Calculated properties

| Crystal | Space group | System | Theory | Result |
|---|---|---|---|---|
| Al2AsN | #123 | - | GGA-PBE | computed band gap 0.00 eV |
| C54 titanium disilicide | - | (0 0 1) surface, 8.5 Å slab | GGA-PBE | DOS within ~0.2 eV of EF 0.781 states/eV per atom |
| In2CS | #156 | (0001) biaxial strain ε∥ = +1%, ordered-cell indexing | GGA-PBEsol | cell parameter a 3.828 Å; unit-cell edge length c 6.588 Å |
| LiGaO2 | P41212 | (001) surface, 8.0 Å film | GGA-PBEsol | VBM depth below vacuum 6.38 eV |